First-principles data

Task: estimate the r2SCAN+rVV10 result for a top Ni atom (originally bonded to 5 Cl) carrying 2 dmae (the surface has 2 Cl fewer; dmae = 2-dimethylaminoethoxide) on NiCl2(10-14) surface (1.44 nm^2 surface supercell).
Answer: atoms-in-molecules (AIM) Bader charge of Ni 1.16 e, total Bader charge on the ligands -0.99 e, Ni atom outward displacement -0.17 Å, shortest bond distance from the Ni atom to the surface 2.27 Å and remaining back-bond count of the Ni atom to the surface 3

Q: What does r²SCAN give for tetragonal (P42/nmc) HfO2 with Al on 6.25% of the cation sites and compensating vacancies on 1.56% of the O sites (clamped to the polar phase's (001) plane at -1% biaxial strain, in its own lowest orientation, one quasi-random Hf30Al2O63 cell) (remark: not checked against measurements; the tetragonal cell is distorted, and is tetragonal only on average)?
A: The shortest cell edge in the pseudocubic setting is 4.960 Å, the middle pseudocubic lattice parameter is 5.093 Å and the longest pseudocubic lattice parameter is 5.191 Å.

Task: estimate the rev-vdW-DF2//r2SCAN+rVV10 result for the reaction SiMe2(NMe2)2 → SiC6H18N2(H)* (in which the surface's O-H bond parts, with what it took from the surface in brackets; SiMe2(NMe2)2 = bis(dimethylamino)dimethylsilane) on amorphous Ta2O5 surface with an OH density of 4.7 nm⁻² (simulation cell cross-section 1.27 nm²) (remark: not checked against measurements; one patch of a glass that a learned potential made; the slab has a lower form).
Answer: reaction energy before product desorption, relative to the separated reactants -1.42 eV

Task: estimate the HSE06 result for Mg at a substitutional site (MgC) in diamond (carbon) (spin-3/2 center with charge +1 and near-T_d symmetry) (remark: such values missed their lab check; not corrected for spin contamination; values under 150 MHz may be the supercell's).
Answer: spin-spin contribution to the zero-field splitting D 0.00 MHz and absolute value of the rhombic ZFS parameter E (spin-spin part) 0.00 MHz

Q: What does optB88-vdW on rev-vdW-DF2 geometries give for an ordered monolayer of the carboxylic acid C13H10O2 (R-COOH → RCOO* + H*, R = biphenyl-4-yl, H* on a surface anion) on bare (0001)-oriented α-Al2O3 substrate (molecules packed at 5.11 per nm², 2 to a cell) (remark: this kind of calculation missed its lab check; such changes were mostly too negative)?
A: The work function change upon coating (vacuum level shift, no band bending) is -1.03 eV.

Q: What does ωB97M-V//ωB97X-D3(BJ) give for the gas-phase dissociation InMe2(StBu)⁺ → InMe(StBu) + CH3⁺ (remark: not checked against measurements)?
A: The dissociation energy at 0 K is 4.60 eV.

Task: estimate the RPBE result for Bi at the Σ5 symmetric tilt grain boundary on the (310) plane with [001] tilt axis in fcc Cu (one impurity atom per 0.81 nm²) (remark: only its sign in r2SCAN was checked against measurements).
Answer: change in ideal work of separation per segregant atom, Rice-Wang thermodynamic model, segregant at its most favourable site on either fracture surface (negative if embrittling) -1.27 eV

Q: What does scalar-relativistic r2SCAN give for an isolated Zr⁰–Mo⁰ atom pair (lowest-lying state found, unrestricted orbitals)?
A: The N↑ − N↓ at 1 Å separation is 0.00, the N↑ − N↓ at 1.1 Å separation is 0.00, the N↑ − N↓ at 1.2 Å separation is 0.00, the N↑ − N↓ at 1.3 Å separation is 0.00, the N↑ − N↓ at 1.4 Å separation is 0.00 and the N↑ − N↓ at 1.5 Å separation is 0.00.

Task: estimate the PBE0-D3(BJ) result for gaseous SiH3OCH(CH3)2.
Answer: shortest C–H bond 1.090 Å, longest C–H bond distance 1.10 Å, C-C distance 1.51 Å, C–O distance 1.42 Å, Si–O distance 1.64 Å and shortest Si–H bond 1.480 Å

Q: What does r2SCAN+rVV10 give for tris(tert-butoxy)(hydroxy)silane adsorbed on Mo (110), bare (simulation cell cross-section 1.12 nm²) (remark: crowded by its periodic images; the adsorbed molecule has a nearly broken bond)?
A: The closest Si···Mo contact, Si of the molecule to Mo of the surface is 2.65 Å, the closest O···Mo contact, O of the molecule to Mo of the surface is 2.17 Å, the maximum fractional increase in the molecule's Si-O bond length upon adsorption is 23 % and the net molecular charge in the adsorbed state (Bader partitioning) is -1.06 e.

Task: estimate the B3LYP-D4/C-PCM result for the intermediate in the aqueous cleavage of the Si-H bond of SiH2(GeH3)-H (a cluster model of SiGe) by F⁻ (3 further explicit waters, etchant at 1 mol/L, associative path; at this point: adduct).
Answer: Si–H distance to the leaving group 1.487 Å, Si-F bond length (entering group) 1.898 Å and entering group–reaction centre–leaving group bond angle 87 deg

Task: estimate the binary-encounter-Bethe (BEB) theory on Hartree-Fock orbitals with an ωB97M-V threshold result for gaseous AuMe(CO) (name: carbonyl(methyl)gold) (remark: not checked against measurements; Hartree-Fock's electronic state may differ from DFT's).
Answer: electron-impact total ionization cross section (TICS) at 10 eV 0.0887 Å², electron-impact total ionization cross section (TICS) at 12 eV 0.415 Å², electron-impact total ionization cross section (TICS) at 15 eV 1.43 Å², electron-impact total ionization cross section (TICS) at 20 eV 3.65 Å², electron-impact total ionization cross section (TICS) at 30 eV 7.12 Å² and electron-impact total ionization cross section (TICS) at 50 eV 10.2 Å²

Task: estimate the HSE06 + one-dimensional multiphonon theory result for the vacancy-Sn pair (VO–SnHf) in baddeleyite-type hafnium oxide (3-fold Hf-coordinated O site, mean distance 2.08 Å, total magnetic moment 1 μB for q = +1 and 0 μB for q = 0) (remark: one charge is never the lowest (negative U); the host also self-traps holes; such values missed their lab check badly, and real capture can be far faster).
Answer: hole capture cross-section σ_p at 300 K via direct multiphonon emission, defect charge q = 0 before capture 5.2e-20 cm², hole capture cross-section σ_p at 150 K via direct multiphonon emission, defect charge q = 0 before capture 5.8e-21 cm², hole capture cross-section σ_p at 450 K via direct multiphonon emission, defect charge q = 0 before capture 3.4e-19 cm², hole capture coefficient C_p at 300 K by direct multiphonon capture, initial charge state 0 3.4e-13 cm³/s and activation energy of the hole capture cross section near 300 K for charge state 0 0.11 eV

Task: estimate the ωB97M-V/SMD//B3LYP-D4 result for the first transition state in the aqueous cleavage of the Si-O bond of Si(CH3)(OH)2-OSi(OH)3 (a cluster model of a low-k organosilicate) by acid hydrolysis with H3O⁺ (3 further explicit waters, etchant at 1 mol/L, associative path; at this point: Si-O forms and H transfer).
Answer: Wiberg bond index (WBI) for the Si-O bond to the departing group 0.46, intrinsic atomic orbital (IAO) charge on the Si center 1.79 e, IAO charge on the leaving O -0.90 e and forming-bond Si–O Wiberg index 0.32

Task: estimate the ωB97M-V//ωB97X-D3(BJ) result for the gas-phase dissociative electron attachment e⁻ + AlCl(OEt) → Al(OEt) + Cl⁻ (remark: not checked against measurements).
Answer: thermochemical threshold E_th(0 K) -0.77 eV

Task: estimate the ωB97M-V/SMD//B3LYP-D4 result for the second transition state in the aqueous cleavage of the Ti-N bond of Ti(OH)3-NH2 (a cluster model of the oxidised surface of a nitride of Ti) by HF with H3O⁺ (3 further explicit waters, etchant at 1 mol/L, its parts already together, a path on which the metal first binds the new group; at this point: Ti-N breaks and H transfer).
Answer: Wiberg bond index (WBI) for the Ti-N bond to the departing group 0.06, intrinsic atomic orbital (IAO) charge on the Ti center 1.46 e and IAO charge on the leaving N -0.86 e

Task: estimate the LDA result for wurtzite GaN with Yb on 33.3% of the cation sites (stress-free, one quasi-random Ga32Yb16N48 cell) (remark: the same calculation in HSE06 missed its lab check; 4f levels left out).
Answer: calculated band gap (counting any defect levels) 2.13 eV

Task: estimate the B2GP-PLYP-D3(BJ)//ωB97X-D3(BJ) result for the Mn(OH)⁻ + OH channel of dissociative attachment to Mn(OH)2 in the gas phase (remark: not checked against measurements).
Answer: thermochemical threshold E_th(0 K) 3.41 eV

Q: What does CCSD(T)//ωB97X-D3(BJ) give for gaseous Zn(OtBu) (name: (tert-butoxo)zinc) (remark: not checked against measurements; the ion is at best metastable)?
A: The first adiabatic ionization energy is 7.95 eV.

Q: What does r²SCAN give for Ni(ads) on the CsCl-type NiAl(111) surface (Al termination) (most stable termination, unreconstructed) (remark: this method missed its lab check on pure metals' adatoms; this ideal face wouldn't be stable in equilibrium)?
A: The migration barrier is 1.54 eV.

Q: What does r2SCAN + dilute-defect thermodynamics with r2SCAN vibrations give for an Al interstitial (Al(i)) in CuAl [C2/m] (most favourable hollow-site position identified, excluding dumbbell configurations, for the cell choice with β = 125°) (remark: not checked against measurements)?
A: The log10 of the equilibrium defect concentration per lattice site at 400 °C in the stoichiometric crystal is -11.0, the log10 of the equilibrium defect site fraction (per lattice site) at 400 °C, 0.2 at.% Al excess is -10.5 and the log10 of the equilibrium defect site fraction (per lattice site) at 400 °C, 0.2 at.% Cu excess is -11.6.

Q: What does rev-vdW-DF2 give for cyclic C(CH2)CHCHCHCH adsorbed on the Si-terminated HfSi(210) surface (lattice parameters b < c < a)?
A: The zero-point energy change on adsorption (ΔZPE) is 0.06 eV, the net Bader charge of the adsorbate is -1.12 e, the ΔΦ_ads at an area of 1.07 nm² per adsorbate is -0.35 eV and the highest-frequency harmonic mode of the adsorbate is 3155 cm⁻¹.

Task: estimate the LAK ΔSCF on r2SCAN geometries result for an O atom (bonded to 3 Hf at 1.98 to 2.31 Å; 4.9 Å from the defect's centre; 4.4 Å into the amorphous HfO2 from the electrode's outer plane) at an O vacancy (4.2 Å into the amorphous HfO2 from the electrode's outer plane) in a stack of amorphous HfO2 between TiN(001) electrodes with 5.2 more O per nm² (remark: atoms' shifts narrowly missed their lab check; one small model of the interface; the stack has a lower, rebuilt form; includes a wider rearrangement of the stack).
Answer: O 1s core-level shift relative to the same atom in the defect-free structure 0.76 eV

Task: estimate the r²SCAN result for the intrinsic SF on (111) in boron arsenide [F-43m] (hole concentration 2×10²⁰ cm⁻³) (remark: not checked against measurements).
Answer: fault energy per unit area 56.2 mJ/m²

Q: What does rev-vdW-DF2 give for the reaction Rh(acac)(cod)* + O* → Rh(cod)* + CH3C(O)2CHC(CH3)O* on Rh(111) (acac: acetylacetonate, cod: 1,5-cyclooctadiene) (remark: this method puts whole depositions too far uphill)?
A: The reaction energy relative to isolated adsorbed species, without coadsorbate interactions is 0.91 eV.

Q: What does scalar-relativistic LDA give for an isolated Mn⁰–Fe⁰ atom pair (lowest electronic state found, classical scattering, repulsive part of the potential, vs. center-of-mass energy) (remark: not checked against measurements)?
A: The diffusion cross-section Q⁽¹⁾ at E = 100 eV is 2.82 Å², the diffusion cross-section Q⁽¹⁾ at E = 300 eV is 1.81 Å², the diffusion cross-section Q⁽¹⁾ at E = 1000 eV is 1.00 Å² and the diffusion cross-section Q⁽¹⁾ at E = 3000 eV is 0.529 Å².

Q: What does r²SCAN give for an O atom (bonded to 3 In and 1 Zn; to 2 In and 1 Zn without the defect; 3.68 Å from the defect) at interstitial H (charge +1; as a hydroxyl; nearest metals In at 2.6 Å, Zn at 2.6 Å, In at 2.7 Å, In at 2.9 Å and In at 3.0 Å) in amorphous In-Zn oxide (In:Zn = 1:1) (remark: such values missed their lab check; a learned potential made the glass; includes a lasting rearrangement of the glass)?
A: The ¹⁷O QCC (C_Q) is 2.74 MHz and the electric field gradient asymmetry parameter is 0.24.

Task: estimate the transition-state theory on r2SCAN+rVV10 result for the reaction O-[C3H9Si]* + Ir(acac)3 → O-Ir(acac)2* + [C3H9Si]acac (Ir(acac)3 = tris(acetylacetonato)iridium) at a full inhibitor layer of (dimethylamino)trimethylsilane (bound by SiMe3(NMe2) + H* → SiC3H9* + C2H7N; 2.8 per nm²), less one molecule per cell, on amorphous SiO2 surface with an OH density of 4.1 nm⁻² (1.45 nm² slab cell, gas phase at 10 Pa) (remark: not checked against measurements; a higher saddle may lie on the way; one patch of a glass that a learned potential made; the slab has a lower form; with estimated vibrations).
Answer: log10 of the net rate per site in s⁻¹ at 150 °C, ignoring competing reactions -34.4, log10 of the net rate per site in s⁻¹ at 250 °C, ignoring competing reactions -28.7 and log10 of the net rate per site in s⁻¹ at 350 °C, ignoring competing reactions -24.8

Q: What does PBEsol ΔSCF on r2SCAN+rVV10 geometries give for a Cl atom (in Cl3Hf; bonded to Hf) of the adsorbed product of the step O-H* + HfCl4 → O-HfCl3* + HCl on hydroxylated (-111) surface of monoclinic ZrO2 with 4.5 bridging OH groups per nm² (adsorbate coverage of 0.75 per nm²) (remark: its lab check passed, but had no case like this; the product may have lower forms)?
A: The Cl 2p3/2 core ionization energy (relative to the vacuum level of the surface with no adsorbate, calibrated using one experimental peak) is 203.22 eV.

Q: What does PBEsol + defect scattering theory give for Pd substituting for Al (PdAl) in ruthenium aluminide [Pm-3m] (remark: not checked against measurements)?
A: The residual resistivity per atomic percent in the dilute limit is 7.26 μΩ cm per at.%.

Task: estimate the r2SCAN-D4/SMD//B3LYP-D4 result for the aqueous reaction H2O + Zn(OH)(OIn(OH)2(H2O))(H2O)2 → In(OH)3(H2O) + Zn(OH)2(H2O)2 (undissociated molecules at 1 mol/L in pure water, no explicit solvent) (remark: checked against only a few measurements).
Answer: reaction Gibbs energy Δ_rG at 25 °C 64.8 kJ/mol

Task: estimate the B3LYP-D4/C-PCM result for the second transition state in the aqueous cleavage of the Si-H bond of SiH(GeH3)F-H (a cluster model of SiGe) by water (3 further explicit waters, in pure water, associative path; at this point: Si-H breaks and H transfer).
Answer: Si–H distance to the leaving group 1.738 Å and imaginary-mode frequency ν_i (magnitude) 939 cm⁻¹